Computed values

Q: What does HSE give for one Cl atom replacing one O atom in a-InGaZnO4 (at an O site originally bonded to Ga at 1.82 Å, In at 2.10 Å, In at 2.11 Å) (remark: a learned potential made the glass; not checked against measurements; one site in one model)?
A: The E_CBM - E(-1/+1) is -0.77 eV.